Computed values

1. GaN in P63mc, Se on N's site at the threading mixed (a+c) dislocation, Burgers vector 1/3⟨11-23⟩, line along [0001], glide plane (1-100), lowest core structure found, one defect per 10.4 Å of line: DFT (r2SCAN) distance from Se to its nearest atom (in the bulk, charge +1) 2.32 Å, Löwdin charge of Se (in the bulk, charge +1) 0.02 e